DFT results

| Crystal | System | Method | Remark | Result |
|---|---|---|---|---|
| the gas-phase dissociative electron attachment e⁻ + AlF2Br → AlFBr⁻ + F | - | B2GP-PLYP-D3(BJ)//ωB97X-D3(BJ) | not checked against measurements | Eth (thermochemical, 0 K) 4.34 eV |
| normal Ge-Ge bond near the interface between Ge(001) and GeO2 | 1.1 Å into the Ge from interface 1, total charge 0, reaction: among the atoms of Ge-Ge + NH3, a step that breaks Ge-Ge, Ge-Ge, Ge-N and N-H and forms Ge-H, Ge-N and Ge-H | r2SCAN | one path at one site in one model; a more direct path may be much lower; only H's modes are counted; not checked against measurements | zero-point vibrational energy (ZPVE) correction to the forward barrier height, with H -0.210 eV; change in forward barrier height due to zero-point energy, deuterated -0.149 eV; zero-point energy correction to the reverse barrier for hydrogen -0.046 eV; zero-point vibrational energy correction to the reverse activation barrier, deuterium isotope -0.032 eV; change in reaction energy due to zero-point energy, for hydrogen -0.165 eV; zero-point energy correction to the reaction energy, with deuterium -0.117 eV |
| the reaction N2H4* → NH2NH* + H* on Mo(110) precovered with 2.7 CH2CHCH2 per nm² | 1.12 nm² cell | r2SCAN+rVV10//rev-vdW-DF2 | the same calculation in rev-vdW-DF2 missed its lab check on clean surfaces' barriers | activation barrier relative to the adsorbed reactant 0.56 eV; reverse barrier referenced to the products adsorbed separately 2.17 eV; TS energy shift, covered minus clean surface, gas-referenced 0.68 eV |
| octafluorocyclobutane adsorbed on dried amorphous SiO2, with strained, exposed Si and 1.4 free OH per nm² | molecular adsorption, coverage 0.69 nm⁻² | r2SCAN+rVV10 | this method missed its lab check; one small patch, and a learned potential made the glass; the surface is metastable, as it has a lower form | adsorption energy E_ads (negative = exothermic) -0.54 eV |